Calculated properties

Compound  Space group  System  Functional  Remark  Result
orthorhombic intermetallic HfZrTi2Ir2  No. 44  1 + 1 superlattice  GAM  -  computed band gap Eg 0.00 eV
LaYZn2As2O2  P4mm  1 + 1 superlattice  r2SCAN+rVV10  -  mean atomic volume 17.9 Å3/atom
cubic intermetallic Ti3Pb  No. 223  -  hybrid DFT (HSE06)  -  computed band gap Eg 0.00 eV
HgAsP  Pmma  1 + 1 superlattice  DFT (PBEsol)  doubtful  mean atomic volume 22.1 Å3/atom